Simulation summary

Crystal	Space group	System	Method	Result
F5H3Sr	P1	gap: G0W0	the Bethe-Salpeter equation (on r2SCAN's bands)	S_1 exciton binding energy (BSE) 1.800 eV; splitting between the lowest singlet and the lowest bright exciton 0.000 meV; energy spacing from the lowest singlet exciton (S_1) to the first nondark one 0.000 meV; total oscillator strength f_tot of the first bright exciton 0.21 per nm³; first bright exciton's oscillator strength in its most strongly absorbed polarisation 0.6 per nm³
NaRbSe	P4/nmm	-	the Bethe-Salpeter equation (on r2SCAN's bands)	S_1 exciton binding energy (BSE) 0.329 eV; splitting between the lowest singlet and the lowest bright exciton 0.000 meV; total oscillator strength f_tot of the first bright exciton 1.22 per nm³; first bright exciton's oscillator strength in its most strongly absorbed polarisation 1.8 per nm³
As4IKO6	P6/mmm	-	the Bethe-Salpeter equation (on r2SCAN's bands)	S_1 exciton binding energy (BSE) 0.422 eV; splitting between the lowest singlet and the lowest bright exciton 0.000 meV
Br6PdZn2	C2	-	the Bethe-Salpeter equation (on r2SCAN's bands)	S_1 exciton binding energy (BSE) 1.230 eV; splitting between the lowest singlet and the lowest bright exciton 862 meV; energy of the lowest singlet exciton relative to the lowest triplet 570.6 meV
Br5Cl	C2	-	the Bethe-Salpeter equation (on r2SCAN's bands)	S_1 exciton binding energy (BSE) 0.633 eV; splitting between the lowest singlet and the lowest bright exciton 0.000 meV; total oscillator strength f_tot of the first bright exciton 2.11 per nm³; first bright exciton's oscillator strength in its most strongly absorbed polarisation 6.3 per nm³; energy of the lowest singlet exciton relative to the lowest triplet 379.7 meV
ordered Ba0.5Sr0.5IF	P4mm	-	the Bethe-Salpeter equation (on r2SCAN's bands)	S_1 exciton binding energy (BSE) 0.492 eV; splitting between the lowest singlet and the lowest bright exciton 0.000 meV; total oscillator strength f_tot of the first bright exciton 0.28 per nm³; first bright exciton's oscillator strength in its most strongly absorbed polarisation 0.4 per nm³; energy of the lowest singlet exciton relative to the lowest triplet 102.8 meV
SiNCl	Pca21	-	the Bethe-Salpeter equation (on r2SCAN's bands)	S_1 exciton binding energy (BSE) 1.161 eV; energy of the lowest singlet exciton relative to the lowest triplet 299.5 meV
ilmenite-type MgO3Sn	R-3	-	the Bethe-Salpeter equation (on r2SCAN's bands)	S_1 exciton binding energy (BSE) 0.337 eV; splitting between the lowest singlet and the lowest bright exciton 0.000 meV; energy spacing from the lowest singlet exciton (S_1) to the first nondark one 0.000 meV
HgCrF8	R-3	-	the Bethe-Salpeter equation (on r2SCAN's bands)	S_1 exciton binding energy (BSE) 0.530 eV; splitting between the lowest singlet and the lowest bright exciton 0.000 meV; total oscillator strength f_tot of the first bright exciton 0.97 per nm³; energy of the lowest singlet exciton relative to the lowest triplet 109.5 meV
In2O4Sr	Fd-3m	-	the Bethe-Salpeter equation (on r2SCAN's bands)	S_1 exciton binding energy (BSE) 0.300 eV; energy of the lowest singlet exciton relative to the lowest triplet 27.9 meV
BrOSc	Pmmn	-	the Bethe-Salpeter equation (on r2SCAN's bands)	S_1 exciton binding energy (BSE) 0.751 eV; splitting between the lowest singlet and the lowest bright exciton 3 meV; total oscillator strength f_tot of the first bright exciton 2.41 per nm³; first bright exciton's oscillator strength in its most strongly absorbed polarisation 7.2 per nm³; energy of the lowest singlet exciton relative to the lowest triplet 95.1 meV
F10K3N6P5	R-3	gap: G0W0	the Bethe-Salpeter equation (on r2SCAN's bands)	S_1 exciton binding energy (BSE) 1.371 eV; splitting between the lowest singlet and the lowest bright exciton 0.000 meV; energy spacing from the lowest singlet exciton (S_1) to the first nondark one 0.000 meV; total oscillator strength f_tot of the first bright exciton 4.44 per nm³; first bright exciton's oscillator strength in its most strongly absorbed polarisation 6.7 per nm³; energy of the lowest singlet exciton relative to the lowest triplet 232.0 meV
Cl3InMg	Cmcm	-	the Bethe-Salpeter equation (on r2SCAN's bands)	S_1 exciton binding energy (BSE) 0.713 eV; splitting between the lowest singlet and the lowest bright exciton 53 meV; energy spacing from the lowest singlet exciton (S_1) to the first nondark one 53 meV; total oscillator strength f_tot of the first bright exciton 2.99 per nm³; first bright exciton's oscillator strength in its most strongly absorbed polarisation 9.0 per nm³; energy of the lowest singlet exciton relative to the lowest triplet 659.2 meV
LiB2CN	Pmma	-	the Bethe-Salpeter equation (on r2SCAN's bands)	S_1 exciton binding energy (BSE) 0.136 eV; energy spacing from the lowest singlet exciton (S_1) to the first nondark one 136 meV; energy of the lowest singlet exciton relative to the lowest triplet 27.4 meV
CaO3Ti	R3c	gap: HSE06	the Bethe-Salpeter equation (on r2SCAN's bands)	S_1 exciton binding energy (BSE) 0.686 eV; splitting between the lowest singlet and the lowest bright exciton 228 meV; energy spacing from the lowest singlet exciton (S_1) to the first nondark one 0.000 meV; energy of the lowest singlet exciton relative to the lowest triplet 108.2 meV
ClH6NSi	P-1	-	the Bethe-Salpeter equation (on r2SCAN's bands)	S_1 exciton binding energy (BSE) 1.064 eV; splitting between the lowest singlet and the lowest bright exciton 0.000 meV; energy spacing from the lowest singlet exciton (S_1) to the first nondark one 0.000 meV; total oscillator strength f_tot of the first bright exciton 4.24 per nm³; first bright exciton's oscillator strength in its most strongly absorbed polarisation 12.7 per nm³; energy of the lowest singlet exciton relative to the lowest triplet 296.0 meV
matlockite-type BrFSr	P4/nmm	-	the Bethe-Salpeter equation (on r2SCAN's bands)	S_1 exciton binding energy (BSE) 0.651 eV; splitting between the lowest singlet and the lowest bright exciton 351 meV; energy of the lowest singlet exciton relative to the lowest triplet 171.6 meV
RbSSbSe	Cc	-	the Bethe-Salpeter equation (on r2SCAN's bands)	S_1 exciton binding energy (BSE) 0.378 eV; splitting between the lowest singlet and the lowest bright exciton 134 meV; total oscillator strength f_tot of the first bright exciton 0.59 per nm³; first bright exciton's oscillator strength in its most strongly absorbed polarisation 1.8 per nm³
B21CdN21	P-6	gap: G0W0	the Bethe-Salpeter equation (on r2SCAN's bands)	S_1 exciton binding energy (BSE) 1.165 eV; splitting between the lowest singlet and the lowest bright exciton 0.000 meV; energy spacing from the lowest singlet exciton (S_1) to the first nondark one 0.000 meV; total oscillator strength f_tot of the first bright exciton 2.13 per nm³; first bright exciton's oscillator strength in its most strongly absorbed polarisation 3.2 per nm³; energy of the lowest singlet exciton relative to the lowest triplet 1643.8 meV
BiH4I4N	C2	-	the Bethe-Salpeter equation (on r2SCAN's bands)	S_1 exciton binding energy (BSE) 0.329 eV
Ba2NiO5Ti	P4/mmm	-	the Bethe-Salpeter equation (on r2SCAN's bands)	S_1 exciton binding energy (BSE) 0.682 eV; energy spacing from the lowest singlet exciton (S_1) to the first nondark one 682 meV; energy of the lowest singlet exciton relative to the lowest triplet 619.6 meV
CsHgSO4	C2/m	-	the Bethe-Salpeter equation (on r2SCAN's bands)	S_1 exciton binding energy (BSE) 1.139 eV; splitting between the lowest singlet and the lowest bright exciton 0.000 meV; energy spacing from the lowest singlet exciton (S_1) to the first nondark one 0.000 meV; total oscillator strength f_tot of the first bright exciton 0.65 per nm³; first bright exciton's oscillator strength in its most strongly absorbed polarisation 1.9 per nm³; energy of the lowest singlet exciton relative to the lowest triplet 863.1 meV
CaPb2Cl6	P-62m	-	the Bethe-Salpeter equation (on r2SCAN's bands)	S_1 exciton binding energy (BSE) 0.262 eV; splitting between the lowest singlet and the lowest bright exciton 45 meV; total oscillator strength f_tot of the first bright exciton 1.27 per nm³; first bright exciton's oscillator strength in its most strongly absorbed polarisation 3.8 per nm³; energy of the lowest singlet exciton relative to the lowest triplet 40.7 meV
Cs2PoBr6	Fm-3m	-	the Bethe-Salpeter equation (on r2SCAN's bands)	S_1 exciton binding energy (BSE) 0.751 eV; splitting between the lowest singlet and the lowest bright exciton 27 meV; total oscillator strength f_tot of the first bright exciton 0.61 per nm³; energy of the lowest singlet exciton relative to the lowest triplet 611.4 meV